DFT results

With DFT-LDA, we obtain for Sn5SSe3Te [R3m, #160] (in the Ge5SSe3Te lattice) (remark: doubtful: it relaxed to a cell whose proportions differ from the given one's by over 8%) a DOS near EF (about ±0.2 eV) of 0.089 states/eV per atom.